DFT results

formula  case  functional  minimum Au-Au interatomic distance in the cluster [angstrom]  d_min to surface S [angstrom]  qB(cluster) [e]  net Hirshfeld spin moment of the cluster [μB]  adhesion energy relative to the free cluster frozen in its supported geometry (positive = bound) [eV]
a 6-atom Au cluster on monolayer 1T-SnS2  lowest heaped or upright form  r2SCAN+rVV10  2.63  2.32  0.51  0.0  4.58